## single Ir atom adsorbed on a pseudomorphic Cu single layer on Ir(111)
transition-state theory on RPBE with r²SCAN+rVV10's prefactor results
remark: not checked against measurements; the added element's arrangement is assumed; the prefactor is assumed, and may be tenfold off
rate per path of exchange with a surface atom (25 °C): 1.2e+06 s⁻¹
rate per path of exchange with a surface atom (100 °C): 2.2e+07 s⁻¹
rate per path of exchange with a surface atom (250 °C): 6e+08 s⁻¹
rate per path of exchange with a surface atom (400 °C): 3.8e+09 s⁻¹

## the reaction Ru(OH)* + H* → Ru* + H2O* on Ru(10-15)
r²SCAN+rVV10//rev-vdW-DF2 results
remark: this method puts whole depositions too far uphill
reaction energy (each species adsorbed separately): 0.86 eV

## bilayer WSe2 (0° twist, sliding from AbA BcB to AbA CaC), at +4% biaxial strain, sites lettered from the bottom, anions in capitals
HSE06-D3(BJ) on r²SCAN+rVV10 geometries results
remark: not checked against measurements
change in the electrostatic potential step (vacuum above minus below): 114.8 mV
switchable 2D polarization (half the magnitude of the change in the vertical dipole per area): 0.508 pC/m

## a free-standing (001) film of 9 cation layers cut from rutile (P42/mnm) GeO2, bare
PBEsol on r²SCAN+rVV10 geometries results
remark: not checked against measurements
surface energy (mean of both faces): 2.2 J/m²
energy relative to the bulk rutile (P42/mnm) phase: 585.0 meV per cation
magnitude of the difference between its faces' vacuum levels: 0.00 eV

## clean Si(001)-(2×1) with one Ge atom in the nearest equivalent top-layer site not bonded to the reaction site, reaction PH3(g) → PH2* + H* (dissociative adsorption) at the two atoms of one dimer (bare Si and bare Si), 2.36 nm² cell
transition-state theory on r²SCAN+rVV10 results
remark: this method missed its lab check on barriers; the adsorbed state is at another site
log10 of the rate constant of crossing the barrier in s⁻¹ (from the adsorbed state, 400 °C): 7.1
log10 of the rate constant of crossing the barrier in s⁻¹ (from the adsorbed state, 600 °C): 8.4
log10 of the rate constant of crossing the barrier in s⁻¹ (from the adsorbed state, 800 °C): 9.2
log10 of the rate constant of crossing the barrier in s⁻¹ (from the adsorbed state, 1000 °C): 9.7

## alpha-SnO (P4/nmm, No. 129), interstitial F atom
DD-RSH-CAM results
remark: an unsure finite-size correction; a lower state may be missing; the host's gap may be too wide; this method missed its lab check
transition level above valence band (+1/-1): 0.36 eV
transition level below conduction band (+1/-1): 0.14 eV

## gas-phase reaction Fe(CO)4(NH3) → Fe(CO)4 + NH3
ωB97M-V//PBE0-D3(BJ) results
remark: this method missed its lab check; unsure, as CCSD(T) disagrees; a ground state's spin is unsure
bond dissociation enthalpy at 298 K: 88.7 kJ/mol
Gibbs energy of reaction at 298 K and 1 bar: 37 kJ/mol
Gibbs energy of reaction at 500 K and 1 bar: 2 kJ/mol
Gibbs energy of reaction at 700 K and 1 bar: -32 kJ/mol

## In-Ga-O in the amorphous phase (In:Ga at. ratio 1:2), 11 non-hydroxyl O atoms (those within 4 Å of the defect) at interstitial H (charge -1; as a hydroxyl; nearest metals In at 2.4 Å, In at 2.7 Å, In at 2.7 Å, In at 2.8 Å and In at 3.0 Å)
DFT-r2SCAN results
remark: not checked against measurements; a learned potential made the glass; it may ionize in a larger cell; metals trap two of the electrons, and in HSE06 such forms are almost never as stable as charge +1; includes a lasting rearrangement of the glass; without the cell's charged background, about 0.2 eV higher per unit of positive charge
mean initial-state O 1s binding-energy shift (relative to the same atoms without the defect): -0.10 eV

## 4H-SiC(0001), with one H on each top Si atom, etch step (*C)3SiH + H(g) → (*C)2SiH2 + *C• (H• breaking the Si-C back bond, from the Si side), 0.98 nm² cell
r²SCAN+rVV10 results
remark: on the hexagonally stacked one of this polytype's two terraces
change in the cell's outward dipole (with the products adsorbed, from the surface before the step): 0.02 e Å

## HfO2 with the monoclinic P21/c structure and 6.25% cationic substitution by Sn, stress-free, one quasi-random Hf30Sn2O64 cell
DFT-r2SCAN results
remark: not checked against measurements
mean optical permittivity: 4.54

## diamond cubic Si (Fd-3m, No. 227), substitutional Pb dopant, neutral
DFT-r2SCAN results
displacement of Pb from the lattice site: 0.00 Å

## the gas-phase dissociative electron attachment e⁻ + TaF5(NHMe2) → TaF5⁻ + HNMe2
PBE0-D3(BJ)//ωB97X-D3(BJ) results
remark: not checked against measurements
thermochemical threshold energy at 0 K: 0.33 eV

## CO(ads) on Mo(111)
r²SCAN+rVV10//rev-vdW-DF2 results
remark: the same calculation in rev-vdW-DF2 missed its lab check on binding energies
harmonic free energy of adsorption at 10 Pa (200 °C): -1.01 eV
harmonic free energy of adsorption at 10 Pa (300 °C): -0.77 eV
harmonic free energy of adsorption at 10 Pa (400 °C): -0.53 eV

## a-InGaZnO (In:Ga:Zn = 2:2:1), O atom (of a hydroxyl; neighbours Ga at 1.86 Å (which has 4 O), Ga at 1.92 Å (6 O); H at 0.996 Å; 1.0 Å from the defect) at interstitial H (charge +1; as a hydroxyl; nearest metals Ga at 2.3 Å, Ga at 2.4 Å, Ga at 2.6 Å, Zn at 2.7 Å and In at 2.7 Å)
LAK with a full core hole on r²SCAN geometries results
remark: such values missed their lab check; a learned potential made the glass
shift of the onset of the O K-edge absorption (relative to the same atom without the defect): 1.80 eV
shift of the centroid of the O K-edge absorption (relative to the same atom without the defect): 1.37 eV

## Zr(NMe2)4 adsorbed on a free monolayer of MoS2, coverage 0.72 per nm², intact
ωB97M-V//r²SCAN+rVV10 results
remark: not checked against measurements
adsorption energy (negative if bound): -0.94 eV

## disordered RuO2 layer on Ru(0001), with 3.8 OH per nm² (a model of ruthenium's native oxide), MoCl5 adsorbed on a full inhibitor layer of bis(dimethylamino)dimethylsilane (bound by SiMe2(NMe2)2 + H* → SiC4H12N* + C2H7N; 1.9 per nm²), less one molecule per cell,, 1.57 nm² cell
r²SCAN+rVV10 results
remark: not checked against measurements; includes a rearrangement of the surface; its electronic state is in doubt; one patch of a glass that a learned potential made
molecular adsorption energy (negative if bound): -3.27 eV

## the reaction SiFCH3* → CH3* + SiF* on Si-terminated CoSi2(111)
harmonic transition-state theory on rev-vdW-DF2 results
remark: this method missed its lab check on barriers
log10 of the forward rate constant in s⁻¹ (200 °C): -1.7
log10 of the forward rate constant in s⁻¹ (300 °C): 0.8
log10 of the forward rate constant in s⁻¹ (400 °C): 2.5
log10 of the backward rate constant in s⁻¹ (300 °C, per site at unit coverages): 2.6

## tetragonal HfO2:Ti (P42/nmc, Ti at 6.25% of cations), clamped to the polar phase's (111) plane at -2% biaxial strain, in its own lowest orientation, one quasi-random Hf30Ti2O64 cell
HSE06 on r²SCAN+rVV10 geometries results
remark: not checked against measurements; the tetragonal cell is distorted, and is tetragonal only on average
calculated band gap (counting any defect levels): 5.0 eV

## bare Cu(111), one impact of a neutral 25 eV H atom, incident along the normal, aimed at a point 0.1 Å from the highest Cu atom, on a line that passes 0.10 Å from Cu at the top and 1.36 Å from Cu 2.1 Å below the top, slab at 0 K, depths below the host's highest atom, negative above it
r²SCAN molecular dynamics results
remark: the pseudopotentials make the closest collision's repulsion too high; one trajectory, not a mean; leaves out the loss to the electrons, which may be larger
gain in potential energy (at 5.3 fs): -1.96 eV
gain in potential energy (at 6.2 fs): -0.85 eV
gain in potential energy (at 46.5 fs): 0.95 eV

## substitutional Mo at a site 4.6 Å below the Nb(110) surface
rev-vdW-DF2 results
height of Mo above the clean surface's top atoms: -4.61 Å
displacement of Mo from the lattice site: 0.03 Å
distance from Mo to the nearest Nb: 2.78 Å
Bader charge of Mo: -0.59 e
largest displacement of a host atom: 0.07 Å

## La-on-Hf substitutional defect at a head-to-tail 90° domain wall parallel to (011) in polar o-phase (Pca21) HfO2, a twin that exchanges b and c, by the operation (a,c,b), charge -1, defect at (0, 0, 0) of the non-polar parent's cell, one defect per 74 Å² of wall, wall moving with oxygen staying in its cation tetrahedron
r²SCAN on r²SCAN+rVV10 geometries results
remark: not checked against measurements; the periodic cell distorts the wall's potential step; the wall slides freely from some places; uncorrected for its images' field, which can attract the wall
highest overall climb for the wall to pass the defect (easier direction): 0.292 eV
highest overall climb for the wall to pass the defect (harder direction): 0.451 eV

## gas-phase dissociative ionization e⁻ + MoCp → Mo⁺ + Cp + 2 e⁻
B2GP-PLYP-D3(BJ)//ωB97X-D3(BJ) results
remark: not checked against measurements
thermochemical threshold energy at 0 K: 9.45 eV

## wurtzite AlN (P6_3mc, No. 186), Be incorporated on the Al sublattice adjacent to a vacancy on the Al sublattice, net spin 2 μB at charge +2 and 1 μB at charge +1
HISS results
remark: the same atoms are lower as another defect; such values missed their lab check
relaxation energy (charge +2, from the geometry of charge +1): 0.89 eV
Huang Rhys factor (charge +2, from the geometry of charge +1): 12
effective phonon energy (charge +2, along the +2/+1 configuration coordinate): 66 meV
relaxation energy (charge +1, from the geometry of charge +2): 0.88 eV
Huang Rhys factor (charge +1, from the geometry of charge +2): 12
effective phonon energy (charge +1, along the +2/+1 configuration coordinate): 69 meV

## isolated B⁰–Cl⁰ atom pair, lowest electronic state found, relative to the separate atoms
scalar-relativistic r²SCAN results
remark: not checked against measurements
interaction energy (1.3 Å apart): -1.005 eV
interaction energy (1.4 Å apart): -3.314 eV

## solid Sr(C5Me5)2(C4H10O) (C4H10O has SMILES CCOCC), molecular crystal, space group P212121, 4 formula units per primitive cell, an ordered model of a disordered crystal
r²SCAN+rVV10//rev-vdW-DF2 results
remark: the same calculation in rev-vdW-DF2 missed its lab check on differences between like compounds
static sublimation energy (no vibrations): 151.3 kJ/mol
sublimation enthalpy at 298 K (estimated as the static energy minus 2RT): 146.3 kJ/mol

## a-InGaZnO (In:Ga:Zn = 3:2:1), O atom (bonded to 1 In, 1 Ga and 1 Zn; 3.47 Å from the defect) at an O vacancy holding two H (charge +2; as one H on metal and a hydroxyl; the missing O was bonded to 2 In and 1 Zn; nearest metals In at 1.9 Å, Zn at 2.3 Å, In at 2.6 Å, Ga at 2.9 Å and Ga at 3.3 Å)
LAK on r²SCAN geometries results
remark: such values missed their lab check; a learned potential made the glass
quadrupole coupling C_Q of ¹⁷O: 2.99 MHz

## Cp/CoSi(100) (Co/Si-terminated), 1.56 nm² cell
rev-vdW-DF2 results
work function (0.6 per nm²): 4.55 eV
mean Bader charge per adsorbate (0.6 per nm²): -0.57 e
work function (1.3 per nm²): 4.42 eV
mean Bader charge per adsorbate (1.3 per nm²): -0.59 e
work function (1.9 per nm²): 4.33 eV
mean Bader charge per adsorbate (1.9 per nm²): -0.62 e

## isolated Si⁰–V⁰ atom pair, lowest electronic state found, head-on collision, by centre-of-mass energy
scalar-relativistic r²SCAN results
remark: not checked against measurements; r2SCAN's free V atom has a configuration that isn't the lowest in CCSD(T)
distance of closest approach (at 1 eV): 1.673 Å
distance of closest approach (at 3 eV): 1.576 Å
distance of closest approach (at 10 eV): 1.389 Å
distance of closest approach (at 30 eV): 1.161 Å
distance of closest approach (at 100 eV): 0.915 Å

## chlorine substituting for oxygen in amorphous indium zinc oxide with In:Zn = 1:3
DFT-r2SCAN results
remark: a learned potential made the glass; not checked against measurements; some sites trap no further electrons; some of its traps are shallow in r2SCAN, and may ionise in a larger cell
standard deviation over sites of the transition level (+1/-1): 0.41 eV

## splitting of chemisorbed SiH3F into adsorbed SiH2F and a hydrogen adatom on Si-terminated Mo3Si(110)
rev-vdW-DF2 results
remark: not checked against measurements
reaction energy (each species adsorbed separately): 0.34 eV

## a-InGaZnO4 model prepared by cooling at 270 K/ps, Ga atom (bonded to 4 O; 3.95 Å from the defect) at interstitial H (charge -1; as H on metal; nearest metals Ga at 1.7 Å, Ga at 1.8 Å, Ga at 2.5 Å, In at 2.8 Å and Ga at 3.2 Å)
HSE06 on r²SCAN geometries results
remark: such values missed their lab check; a learned potential made the glass; usually not the lowest form at this charge; includes a lasting rearrangement of the glass
quadrupole coupling C_Q of ⁷¹Ga: 21.6 MHz

## a free-standing (110) film of 8 cation layers cut from polar orthorhombic (Pca21) Hf0.5Zr0.5O2, polar axis c, Hf and Zr in alternate planes, at -3% biaxial strain, bare
r²SCAN+rVV10 results
remark: not checked against measurements; it may have no barrier to the lower form; only metastable
effective coordination number in cation layer 1 (counted from the surface, mean of both faces): 5.4
effective coordination number in cation layer 2 (counted from the surface, mean of both faces): 6.7
effective coordination number in cation layer 3 (counted from the surface, mean of both faces): 6.9
effective coordination number in cation layer 4 (counted from the surface, mean of both faces): 6.8